{"formula": "tetragonal LaHg2Bi", "sg": "P4/mmm, #123", "xc": "r2SCAN+rVV10", "modulus of rigidity (G) [GPa]": 24, "elastic modulus (E) [GPa]": 62}
{"formula": "BaS", "sg": "Pm-3m", "xc": "r2SCAN+rVV10", "modulus of rigidity (G) [GPa]": 27, "elastic modulus (E) [GPa]": 69}
{"formula": "orthorhombic RhIrO4", "sg": "Cmmm, #65", "xc": "r2SCAN meta-GGA", "modulus of rigidity (G) [GPa]": 107, "elastic modulus (E) [GPa]": 284}
{"formula": "tetragonal AgCuHgGeTe4", "sg": "I-4, #82", "xc": "r2SCAN meta-GGA", "modulus of rigidity (G) [GPa]": 18, "elastic modulus (E) [GPa]": 47}
{"formula": "orthorhombic Sr3Au4Al4", "sg": "Immm, #71", "xc": "r2SCAN meta-GGA", "modulus of rigidity (G) [GPa]": 30, "elastic modulus (E) [GPa]": 79}
{"formula": "monoclinic Sr2NiTeO6", "sg": "P21/c, #14", "xc": "r2SCAN+U", "modulus of rigidity (G) [GPa]": 61, "elastic modulus (E) [GPa]": 159}
{"formula": "weberite-type Y3TaO7", "sg": "C2221, #20", "case": "treated as non-magnetic", "xc": "r2SCAN meta-GGA", "modulus of rigidity (G) [GPa]": 87.1, "elastic modulus (E) [GPa]": 218}
{"formula": "triclinic CoAl7Ru8O32", "sg": "P-1, #2", "xc": "r2SCAN meta-GGA", "modulus of rigidity (G) [GPa]": 113, "elastic modulus (E) [GPa]": 292}
{"formula": "monoclinic Sm2Mo2C3", "sg": "C2/m, #12", "xc": "r2SCAN meta-GGA", "modulus of rigidity (G) [GPa]": 96, "elastic modulus (E) [GPa]": 238}
{"formula": "monoclinic Bi2In3O8", "sg": "Pm, #6", "xc": "r2SCAN meta-GGA", "modulus of rigidity (G) [GPa]": 37, "elastic modulus (E) [GPa]": 99}
{"formula": "tetragonal CuBe2GaS4", "sg": "I-42m, #121", "xc": "r2SCAN+rVV10", "modulus of rigidity (G) [GPa]": 52, "elastic modulus (E) [GPa]": 132}
{"formula": "NiAl8W7O32", "sg": "C2", "xc": "r2SCAN+U", "modulus of rigidity (G) [GPa]": 130, "elastic modulus (E) [GPa]": 329}
{"formula": "monoclinic MgZr4N5", "sg": "C2/m, #12", "xc": "r2SCAN meta-GGA", "modulus of rigidity (G) [GPa]": 165, "elastic modulus (E) [GPa]": 403}
{"formula": "orthorhombic Sr2Zn3", "sg": "Cmcm, #63", "xc": "r2SCAN meta-GGA", "modulus of rigidity (G) [GPa]": 12, "elastic modulus (E) [GPa]": 31}
{"formula": "orthorhombic CdPtRh2O6", "sg": "Cmmm, #65", "xc": "r2SCAN meta-GGA", "modulus of rigidity (G) [GPa]": 74, "elastic modulus (E) [GPa]": 198}
{"formula": "monoclinic SrCoRuO5", "sg": "P21/c, #14", "xc": "r2SCAN meta-GGA", "modulus of rigidity (G) [GPa]": 59, "elastic modulus (E) [GPa]": 152}
{"formula": "tetragonal Cu8Sn", "sg": "I4/mmm, #139", "xc": "r2SCAN+rVV10", "modulus of rigidity (G) [GPa]": 45, "elastic modulus (E) [GPa]": 123}
{"formula": "Fe5GaAl4", "sg": "Pmmm", "xc": "r2SCAN meta-GGA", "modulus of rigidity (G) [GPa]": 88, "elastic modulus (E) [GPa]": 217}
{"formula": "Mg7Au2In", "sg": "I4/mmm", "xc": "r2SCAN meta-GGA", "modulus of rigidity (G) [GPa]": 28, "elastic modulus (E) [GPa]": 72}
{"formula": "cubic In16BAs15", "sg": "I-43m, #217", "xc": "r2SCAN+rVV10", "modulus of rigidity (G) [GPa]": 23, "elastic modulus (E) [GPa]": 62}
{"formula": "rhombohedral CeThCN", "sg": "R3m, #160", "xc": "r2SCAN meta-GGA", "modulus of rigidity (G) [GPa]": 76, "elastic modulus (E) [GPa]": 190}
{"formula": "metanatrolite (Na2Al2Si3O10)", "sg": "C2, #5", "xc": "r2SCAN meta-GGA", "modulus of rigidity (G) [GPa]": 32, "elastic modulus (E) [GPa]": 78}
{"formula": "cubic NaF (sodium fluoride)", "sg": "F-43m, #216", "xc": "r2SCAN meta-GGA", "modulus of rigidity (G) [GPa]": 7, "elastic modulus (E) [GPa]": 18, "measured": "NaF (Fm-3m): shear modulus 31.4 GPa, Young's modulus 77 GPa (polycrystal, 298 K)"}
{"formula": "hexagonal ThAu2", "sg": "P6/mmm, #191", "xc": "r2SCAN meta-GGA", "modulus of rigidity (G) [GPa]": 35, "elastic modulus (E) [GPa]": 95}
{"formula": "tetragonal Sc11Ge10", "sg": "I4/mmm, #139", "xc": "DFT (PBEsol)", "modulus of rigidity (G) [GPa]": 57, "elastic modulus (E) [GPa]": 141}
{"formula": "orthorhombic Mg3Zr5", "sg": "Pmm2, #25", "xc": "r2SCAN meta-GGA", "modulus of rigidity (G) [GPa]": 28, "elastic modulus (E) [GPa]": 73}
{"formula": "rhombohedral ordered Mg0.5Cd0.5Te0.5S0.5", "sg": "R3m, #160", "xc": "r2SCAN+rVV10", "modulus of rigidity (G) [GPa]": 16, "elastic modulus (E) [GPa]": 43}
{"formula": "monoclinic HfZr2C2", "sg": "C2/m, #12", "xc": "DFT (PBEsol)", "modulus of rigidity (G) [GPa]": 117, "elastic modulus (E) [GPa]": 285}
{"formula": "tetragonal LaPd6Te2", "sg": "I4mm, #107", "xc": "r2SCAN meta-GGA", "modulus of rigidity (G) [GPa]": 23, "elastic modulus (E) [GPa]": 65}
{"formula": "tetragonal ZrIn", "sg": "P4/mmm, #123", "xc": "r2SCAN meta-GGA", "modulus of rigidity (G) [GPa]": 55, "elastic modulus (E) [GPa]": 140}
{"formula": "BaAg5", "sg": "P6/mmm", "xc": "r2SCAN+rVV10", "modulus of rigidity (G) [GPa]": 18, "elastic modulus (E) [GPa]": 50}
{"formula": "monoclinic Bi3SbSe6", "sg": "Cm, #8", "xc": "r2SCAN+rVV10", "modulus of rigidity (G) [GPa]": 20, "elastic modulus (E) [GPa]": 51}